When N substituting for O in Cs2RbOCl in Cmcm (1 in 6) is calculated with DFT-PBEsol, the net spin magnetisation per cell is 1 Bohr magnetons and the largest atomic spin magnetic moment is 0.910 Bohr magnetons.